Calculations on Bi1 Fe7 O12 [#8] with PBE+U yield a largest local magnetic moment (spin contribution) of 4.270 μB.